{"formula": "C6H10CdCl4N2", "sg": "P2_1/c", "xc": "r2SCAN+rVV10", "electron effective mass m* (in-plane) [m₀]": 0.87, "electron DOS mass mde [m₀]": 1.2, "Nc at 300 K [per cm³]": 3.3e+19, "CB1–CB2 separation [eV]": 0.23, "hole effective mass mh* [m₀]": 1.5, "in-plane hole effective mass [m₀]": 2.0}
{"formula": "C22H34MnN6O12", "sg": "P-1", "xc": "r2SCAN+rVV10", "electron effective mass m* (in-plane) [m₀]": 5.0, "electron DOS mass mde [m₀]": 6.2, "Nc at 300 K [per cm³]": 3.9e+20, "energy distance to the next-lowest conduction band with the same spin orientation [eV]": 0.53, "energy of the opposite-spin conduction band minimum above the CBM [eV]": 0.02, "hole effective mass mh* [m₀]": 31}
{"formula": "C3H5CuN4S", "sg": "P2_1/c", "xc": "r2SCAN+rVV10", "electron effective mass m* (in-plane) [m₀]": 5.2, "electron DOS mass mde [m₀]": 14, "Nc at 300 K [per cm³]": 1.3e+21, "CB1–CB2 separation [eV]": 0.00, "hole effective mass mh* [m₀]": 4.2, "in-plane hole effective mass [m₀]": 2.9}
{"formula": "ScPaSe4", "sg": "C2/m", "xc": "r2SCAN+rVV10", "electron effective mass m* (in-plane) [m₀]": 3.6, "electron DOS mass mde [m₀]": 8.0, "Nc at 300 K [per cm³]": 5.6e+20, "CB1–CB2 separation [eV]": 0.05, "hole effective mass mh* [m₀]": 0.75, "in-plane hole effective mass [m₀]": 0.69}
{"formula": "Na2Ir(OH)6", "sg": "P-1", "xc": "r2SCAN+rVV10", "electron effective mass m* (in-plane) [m₀]": 38, "electron DOS mass mde [m₀]": 16, "Nc at 300 K [per cm³]": 1.6e+21, "energy distance to the next-lowest conduction band with the same spin orientation [eV]": 2.51, "hole effective mass mh* [m₀]": 7.5, "in-plane hole effective mass [m₀]": 6.8}
{"formula": "Tl3CuO2", "sg": "Pnnm", "xc": "r2SCAN+rVV10", "electron effective mass m* (in-plane) [m₀]": 0.28, "electron DOS mass mde [m₀]": 0.83, "Nc at 300 K [per cm³]": 1.9e+19, "CB1–CB2 separation [eV]": 0.00, "hole effective mass mh* [m₀]": 0.52, "in-plane hole effective mass [m₀]": 1.1}
{"formula": "TlPdCl6", "sg": "C2/m", "xc": "r2SCAN+rVV10", "electron effective mass m* (in-plane) [m₀]": 2.1, "electron DOS mass mde [m₀]": 7.0, "Nc at 300 K [per cm³]": 4.6e+20, "energy distance to the next-lowest conduction band with the same spin orientation [eV]": 0.00, "hole effective mass mh* [m₀]": 5.4, "in-plane hole effective mass [m₀]": 3.6}
{"formula": "HgFeCl2", "sg": "C2/m", "xc": "r2SCAN+U+rVV10", "electron effective mass m* (in-plane) [m₀]": 1.4, "electron DOS mass mde [m₀]": 3.0, "Nc at 300 K [per cm³]": 1.3e+20, "energy distance to the next-lowest conduction band with the same spin orientation [eV]": 0.99, "hole effective mass mh* [m₀]": 0.75, "in-plane hole effective mass [m₀]": 0.50}
{"formula": "IrBrCl2", "sg": "Cm", "xc": "r2SCAN+rVV10", "electron effective mass m* (in-plane) [m₀]": 2.4, "electron DOS mass mde [m₀]": 5.3, "Nc at 300 K [per cm³]": 3e+20, "CB1–CB2 separation [eV]": 0.03, "hole effective mass mh* [m₀]": 2.3, "in-plane hole effective mass [m₀]": 2.0}
{"formula": "β-GeSe2", "xc": "r2SCAN+rVV10", "electron effective mass m* (in-plane) [m₀]": 0.65, "electron DOS mass mde [m₀]": 1.2, "Nc at 300 K [per cm³]": 3.4e+19, "CB1–CB2 separation [eV]": 0.00, "hole effective mass mh* [m₀]": 1.7, "in-plane hole effective mass [m₀]": 1.2}
{"formula": "C20H28N8Na2NiO6", "sg": "P-1", "xc": "r2SCAN+rVV10", "electron effective mass m* (in-plane) [m₀]": 46, "electron DOS mass mde [m₀]": 14, "Nc at 300 K [per cm³]": 1.3e+21, "energy distance to the next-lowest conduction band with the same spin orientation [eV]": 0.00, "energy of the opposite-spin conduction band minimum above the CBM [eV]": 0.02, "m*_DOS,h [m₀]": 13}
{"formula": "HoCrBr6", "sg": "C2", "xc": "r2SCAN+U+rVV10", "electron effective mass m* (in-plane) [m₀]": 4.8, "electron DOS mass mde [m₀]": 3.3, "Nc at 300 K [per cm³]": 1.5e+20, "energy distance to the next-lowest conduction band with the same spin orientation [eV]": 0.07, "energy of the opposite-spin conduction band minimum above the CBM [eV]": 1.42, "hole effective mass mh* [m₀]": 2.6}
{"formula": "YUSe4", "sg": "C2/m", "xc": "r2SCAN+rVV10", "electron effective mass m* (in-plane) [m₀]": 5.6, "electron DOS mass mde [m₀]": 6.6, "Nc at 300 K [per cm³]": 4.2e+20, "energy distance to the next-lowest conduction band with the same spin orientation [eV]": 0.03, "hole effective mass mh* [m₀]": 1.2, "in-plane hole effective mass [m₀]": 0.98}
{"formula": "ordered SnSe1.5S0.5", "sg": "Pm", "xc": "r2SCAN+rVV10", "electron effective mass m* (in-plane) [m₀]": 0.38, "electron DOS mass mde [m₀]": 1.4, "Nc at 300 K [per cm³]": 4e+19, "CB1–CB2 separation [eV]": 0.06, "hole effective mass mh* [m₀]": 0.85, "in-plane hole effective mass [m₀]": 0.69}
{"formula": "LiPdPaS3", "sg": "Cmcm", "xc": "r2SCAN+rVV10", "electron effective mass m* (in-plane) [m₀]": 8.1, "electron DOS mass mde [m₀]": 18, "Nc at 300 K [per cm³]": 2e+21, "CB1–CB2 separation [eV]": 0.00, "hole effective mass mh* [m₀]": 1.7, "in-plane hole effective mass [m₀]": 1.2}
{"formula": "HoPaS4", "sg": "P2/m", "xc": "r2SCAN+rVV10", "electron effective mass m* (in-plane) [m₀]": 3.8, "electron DOS mass mde [m₀]": 8.4, "Nc at 300 K [per cm³]": 6.1e+20, "CB1–CB2 separation [eV]": 0.01, "hole effective mass mh* [m₀]": 1.0, "in-plane hole effective mass [m₀]": 0.87}
{"formula": "TlYBr4", "sg": "C2/m", "xc": "r2SCAN+rVV10", "electron effective mass m* (in-plane) [m₀]": 0.85, "electron DOS mass mde [m₀]": 2.2, "Nc at 300 K [per cm³]": 8.4e+19, "CB1–CB2 separation [eV]": 1.10, "hole effective mass mh* [m₀]": 0.98, "in-plane hole effective mass [m₀]": 0.72}
{"formula": "InIrBr6", "sg": "C2", "xc": "r2SCAN+rVV10", "electron effective mass m* (in-plane) [m₀]": 3.0, "electron DOS mass mde [m₀]": 4.4, "Nc at 300 K [per cm³]": 2.3e+20, "CB1–CB2 separation [eV]": 0.17, "hole effective mass mh* [m₀]": 1.8, "in-plane hole effective mass [m₀]": 2.0}
{"formula": "FeF3", "sg": "C2/m", "xc": "r2SCAN+U+rVV10", "electron effective mass m* (in-plane) [m₀]": 44, "electron DOS mass mde [m₀]": 23, "Nc at 300 K [per cm³]": 2.8e+21, "energy distance to the next-lowest conduction band with the same spin orientation [eV]": 0.01, "hole effective mass mh* [m₀]": 9.2, "in-plane hole effective mass [m₀]": 15}
{"formula": "Pu2BrCl8", "sg": "P-1", "xc": "r2SCAN+rVV10", "electron effective mass m* (in-plane) [m₀]": 11, "electron DOS mass mde [m₀]": 12, "Nc at 300 K [per cm³]": 1.1e+21, "energy distance to the next-lowest conduction band with the same spin orientation [eV]": 0.17, "hole effective mass mh* [m₀]": 10, "in-plane hole effective mass [m₀]": 13}
{"formula": "BaBi2F12", "sg": "P1", "xc": "r2SCAN+rVV10", "electron effective mass m* (in-plane) [m₀]": 1.2, "electron DOS mass mde [m₀]": 1.2, "Nc at 300 K [per cm³]": 3.5e+19, "CB1–CB2 separation [eV]": 0.80, "hole effective mass mh* [m₀]": 24, "in-plane hole effective mass [m₀]": 16}
{"formula": "NH4V3O8", "sg": "P21/m", "xc": "r2SCAN+rVV10", "electron effective mass m* (in-plane) [m₀]": 2.1, "electron DOS mass mde [m₀]": 4.6, "Nc at 300 K [per cm³]": 2.5e+20, "CB1–CB2 separation [eV]": 0.33, "hole effective mass mh* [m₀]": 8.6, "in-plane hole effective mass [m₀]": 6.2}
{"formula": "Ge4Se9", "sg": "Pca2_1", "xc": "r2SCAN+rVV10", "electron effective mass m* (in-plane) [m₀]": 0.73, "electron DOS mass mde [m₀]": 1.1, "Nc at 300 K [per cm³]": 2.7e+19, "CB1–CB2 separation [eV]": 0.03, "hole effective mass mh* [m₀]": 1.7, "in-plane hole effective mass [m₀]": 1.2}
{"formula": "LiHI", "sg": "Immm", "xc": "r2SCAN+rVV10", "electron effective mass m* (in-plane) [m₀]": 0.47, "electron DOS mass mde [m₀]": 1.0, "Nc at 300 K [per cm³]": 2.6e+19, "CB1–CB2 separation [eV]": 0.55, "hole effective mass mh* [m₀]": 1.5, "in-plane hole effective mass [m₀]": 2.9}
{"formula": "IrAsS4", "sg": "C2/m", "xc": "r2SCAN+rVV10", "electron effective mass m* (in-plane) [m₀]": 0.18, "electron DOS mass mde [m₀]": 0.32, "Nc at 300 K [per cm³]": 4.4e+18, "CB1–CB2 separation [eV]": 1.76, "hole effective mass mh* [m₀]": 0.88, "in-plane hole effective mass [m₀]": 0.76}
{"formula": "C20H24N2O14Rb2", "sg": "P-1", "xc": "r2SCAN+rVV10", "electron effective mass m* (in-plane) [m₀]": 4.0, "electron DOS mass mde [m₀]": 6.6, "Nc at 300 K [per cm³]": 4.3e+20, "CB1–CB2 separation [eV]": 1.56, "hole effective mass mh* [m₀]": 1.8, "in-plane hole effective mass [m₀]": 1.2}
{"formula": "Ba2(C2O4)2·7H2O", "sg": "C2/c", "xc": "r2SCAN+rVV10", "electron effective mass m* (in-plane) [m₀]": 20, "electron DOS mass mde [m₀]": 19, "Nc at 300 K [per cm³]": 2.1e+21, "CB1–CB2 separation [eV]": 0.00, "hole effective mass mh* [m₀]": 16, "in-plane hole effective mass [m₀]": 22}
{"formula": "MnPuCl6", "sg": "C2/m", "xc": "r2SCAN+U+rVV10", "electron effective mass m* (in-plane) [m₀]": 4.3, "electron DOS mass mde [m₀]": 12, "Nc at 300 K [per cm³]": 1.1e+21, "energy distance to the next-lowest conduction band with the same spin orientation [eV]": 0.15, "hole effective mass mh* [m₀]": 3.2, "in-plane hole effective mass [m₀]": 2.3}
{"formula": "IrI4", "sg": "C2/m", "xc": "r2SCAN+rVV10", "electron effective mass m* (in-plane) [m₀]": 1.7, "electron DOS mass mde [m₀]": 2.6, "Nc at 300 K [per cm³]": 1.1e+20, "CB1–CB2 separation [eV]": 0.08, "hole effective mass mh* [m₀]": 1.0, "in-plane hole effective mass [m₀]": 1.2}
{"formula": "RaSn2Cl6", "sg": "C2/m", "xc": "r2SCAN+rVV10", "electron effective mass m* (in-plane) [m₀]": 0.42, "electron DOS mass mde [m₀]": 1.9, "Nc at 300 K [per cm³]": 6.5e+19, "CB1–CB2 separation [eV]": 0.36, "hole effective mass mh* [m₀]": 1.8, "in-plane hole effective mass [m₀]": 1.7}
{"formula": "C20H12Cd3N14S6", "sg": "P-1", "xc": "r2SCAN+rVV10", "electron effective mass m* (in-plane) [m₀]": 21, "electron DOS mass mde [m₀]": 12, "Nc at 300 K [per cm³]": 1e+21, "CB1–CB2 separation [eV]": 0.06, "hole effective mass mh* [m₀]": 15, "in-plane hole effective mass [m₀]": 12}
{"formula": "Hg2BrF", "sg": "Cm", "xc": "r2SCAN+rVV10", "electron effective mass m* (in-plane) [m₀]": 0.50, "electron DOS mass mde [m₀]": 0.64, "Nc at 300 K [per cm³]": 1.3e+19, "CB1–CB2 separation [eV]": 3.95, "hole effective mass mh* [m₀]": 1.0, "in-plane hole effective mass [m₀]": 1.4}